Within DFT-r2SCAN, an O atom (bonded to 1 In, 1 Ga and 2 Zn; 3.74 Å from the defect) at interstitial H (charge -1; as a hydroxyl; nearest metals Ga at 2.4 Å, Zn at 2.5 Å, Ga at 2.7 Å, In at 2.9 Å and Zn at 3.0 Å) in low-density a-InGaZnO₄ (ρ = 5.53 g/cm³) (remark: such values missed their lab check; a learned potential made the glass; metals trap two of the electrons, and in HSE06 such forms are almost never as stable as charge +1; includes a lasting rearrangement of the glass) is found to have a NQCC C_Q for ¹⁷O of -1.76 MHz and an EFG asymmetry parameter η of 0.57.